* Hf1 Nb1 S1 Se1 Te2 (space group P1, triclinic): DFT (LDA) (remark: doubtful: it includes the strain energy of another functional's geometry) energy of mixing from HfNbSe2Te2 and HfNbS2Te2 in the Cm structure 2.067 meV/atom